First-principles data

| Formula | Symmetry | Case | Theory | Remark | Result |
|---|---|---|---|---|---|
| La1 Mg6 Sr5 | Immm | - | r2SCAN | - | density of states at the Fermi level 0.90 per eV per atom |
| Ga2 Mg1 Sn1 | P4/mmm | - | r2SCAN | - | volume-specific absorption cross-section σ_abs/V of a small sphere in H₂O (400–700 nm) 5.0 μm²/μm³; volume-specific absorption cross-section σ_abs/V of a small sphere in H₂O (700–1350 nm) 1.1 μm²/μm³ |
| Co5 Fe4 | I4/mmm | - | r2SCAN | - | density of states at the Fermi level 0.60 per eV per atom |
| Ca1 La2 Nb1 O6 | R-3 | - | r2SCAN | - | stiffness matrix element C11 241 GPa; stiffness matrix element C12 105 GPa; stiffness matrix element C13 56.6 GPa; stiffness matrix element C33 170 GPa; stiffness matrix element C44 49.9 GPa; stiffness matrix element C14 -6.3 GPa |
| Ge1 Ir1 Sc1 | Pnma | - | r2SCAN | - | plasma frequency ωp 1.82 eV; root mean square (RMS) electron velocity on the Fermi surface 2.93 ×10⁵ m/s; resistivity–mean free path product (ρλ) 46.6 ×10⁻¹⁶ Ω m²; smallest principal plasma frequency 1.45 eV; highest plasma frequency ωp in any direction 2.06 eV; ρλ along the most favorable axis 40.3 ×10⁻¹⁶ Ω m² |
| I2 Pd1 Te1 | P-1 | - | r2SCAN+rVV10 | - | ΔHf -0.27 eV atom⁻¹ |
| CeSnOS2 | P4/nmm | - | r2SCAN | - | net spin moment 0.12 μB per atom |
| Br1 Cl4 I3 Rb8 | R-3m | - | r2SCAN+rVV10 | - | nearest-neighbour Rb–Cl distance 3.30 Å; nearest-neighbour Rb–Br distance 3.50 Å; nearest-neighbour Rb–I distance 3.57 Å |
| La1 Li1 Mg11 | C2/m | - | r2SCAN | - | imaginary part of the interband dielectric function at 3 eV 7.8; imaginary part of the interband dielectric function at 5 eV 1.3 |
| Cu1 Ni1 Zn2 | Pmmn | - | r2SCAN | - | width of the photon-energy range with hyperbolic dispersion 0.00 eV; average interband contribution to Im(ε) in the 800–2500 nm range 20 |
| Ba3 Ga2 Zn9 | Immm | - | r2SCAN | - | average net Bader charge per Ba atom 1.20 e; average net Bader charge per Zn atom -0.36 e; average net Bader charge per Ga atom -0.20 e |
| Li2CaCeS4 | P2/m | - | r2SCAN | - | E(VB) − E(VB−1) 0.15 eV |
| Ag3 Fe5 O10 Se4 Sr6 | C222 | - | r2SCAN | - | nearest-neighbour Fe–O distance 1.86 Å; nearest-neighbour Sr–O distance 2.51 Å; nearest-neighbour Fe–Se distance 2.66 Å; nearest-neighbour Ag–Se distance 2.73 Å |
| Bi3 Ca1 Mg1 | Pbcm | - | r2SCAN+rVV10 | - | Vzz(Ca) 0.65 ×10²¹ V/m²; electric field gradient asymmetry η at the calcium nucleus 0.12; magnitude of the Ca quadrupole coupling constant 0.642 MHz; highest Ca NQR frequency 0.137 MHz; Vzz(Mg) 1.01 ×10²¹ V/m²; electric field gradient asymmetry η at the magnesium nucleus 0.23 |
| C12H10Br6CuN2O2 | P2_1/c | - | r2SCAN+rVV10 | - | ΔHf -0.13 eV atom⁻¹ |
| Hg2Cr2O8·H2O | C2/c | - | r2SCAN+rVV10 | - | number of electrons in occupied 1s states per H atom 0.3; hydrogen 1s band centre (filled states only, valence band top at zero) -6.74 eV |
| Cu2 Ni1 Pd1 Sc4 | R-3m | - | r2SCAN | metallic, and in good metals electrons carry most of the heat | B/G ratio 2.68; speed of sound (longitudinal) 5.26 km s⁻¹; shear wave velocity 2.63 km s⁻¹; mean sound speed 2.95 km s⁻¹; TD 342 K; minimum lattice thermal conductivity 0.89 W/m-K |
| Al1 Bi2 Li1 Rb2 | Ibam | - | r2SCAN shifted to the HSE06 gap+SOC | - | calculated energy difference ΔE (absorption onset minus band gap) 0.04 eV; direct optical absorption onset E_onset at 10 μm⁻¹ 1.68 eV; direct absorption coefficient at 589 nm 25 per μm; theoretical maximum power conversion efficiency of a 0.5 μm thick solar cell from direct absorption 16.4 % |
| YMg3Rh8 | R3m | - | r2SCAN | - | plasma frequency ωp 4.69 eV; root mean square (RMS) electron velocity on the Fermi surface 4.26 ×10⁵ m/s; resistivity–mean free path product (ρλ) 10.2 ×10⁻¹⁶ Ω m²; smallest principal plasma frequency 4.48 eV; highest plasma frequency ωp in any direction 4.80 eV; ρλ along the most favorable axis 9.87 ×10⁻¹⁶ Ω m² |
| Al2 Cr1 Ir2 Ni1 Zr2 | P-4m2 | - | r2SCAN | - | calculated Eg (with SOC) 0.00 eV |
| C14H12O2 | P-1 | - | r2SCAN+rVV10 shifted to the HSE06 gap | - | refractive index at 47° from [001] at a wavelength of 589 nm 1.63; real part of the refractive index at 589 nm with the electric field 44° off the a axis 1.91; refractive index at 52° from [001] at a wavelength of 589 nm 1.99 |
| In2 Mg1 Sn6 | C2/m | recoil-free γ-ray resonance absorption by tin-119 | r2SCAN | - | mean isomer shift δ with respect to CaSnO3 or SnO2 2.13 mm/s |
| F8 Ga1 Hg2 Rb1 | P-1 | - | r2SCAN | - | ΔHf -2.26 eV atom⁻¹ |
| ScMnC2 | P63/mmc | - | r2SCAN | - | closest C–C contact distance 1.49 Å; nearest-neighbour Mn–C distance 2.06 Å; nearest-neighbour Sc–C distance 2.42 Å |